{"formula": "hydroxylated α-Al2O3(0001) (15.3 bridging OH/nm²)", "case": "band of the O-H stretch of hydrogen-bonded OH bonded to two Al and Hf (the higher in wavenumber of 2 such; one mode per cell) at the reacting site after the step O-H* + Hf(OMe)4 → O-Hf(OMe)3* + MeOH, 1.4 nm² cell", "xc": "DFT-PBEsol", "remark": "not checked against measurements; the product may have lower forms", "per-cell infrared absorption intensity for light polarized normal to the surface [km/mol]": 1.6}
{"formula": "Co migration along the Ti-terminated Ir(111)/TiN(111) coincidence interface", "case": "matched at 16:13 surface cells, rotated by 13.9°, TiN strained by 0.8% and 0.8%", "xc": "RPBE", "remark": "the same calculation in r2SCAN missed its lab check; an idealized interface", "energy difference between substitutional Co and the most stable state of Co there [eV]": 0.00, "energy of the Co_Ir–V_Ir pair relative to the most stable Co state there [eV]": 1.24}